Computed values

TaSe2 (P-6m2), Na substituting for Ta (site 3 of 3), 1 in 12 / r2SCAN+D3(BJ) / density of electronic states g(E) within roughly 0.4 eV on either side of the Fermi level 0.547 states/eV per atom
red lead (Pb3O4), silver incorporated on the lead sublattice (3-fold site), sublattice concentration 1/12 / hybrid DFT (HSE06) / ΔE_sub 3.4 eV
Cd3Hg2S2Te3 (11-20) (R3m, #160), 6.6-Å-thick slab / hybrid DFT (HSE06) / electron affinity χ 3.9 eV
Au4CaIn2Mg (11-20) (R-3m, #166), 7.1-Å-thick slab / DFT-PBEsol / work function Φ 4.0 eV
CoNi3Si4 (Pmc2_1, #26) / BLYP (remark: doubtful: it includes the strain energy of another functional's geometry) / formation energy -0.3 eV per atom
CrHfSi (Pnma, #62) / hybrid DFT (HSE06) (remark: doubtful: it includes the strain energy of another functional's geometry) / formation energy -0.3 eV per atom
MoNb2W2 (110) (Fmm2, #42), 6.5-Å-thick slab / DFT-PBEsol / E_surf 3.4 J/m²
Cl6NaTl2Y (11-20) (R-3, #148), 11.3-Å-thick slab / hybrid DFT (HSE06) / computed direct band gap 4.804 eV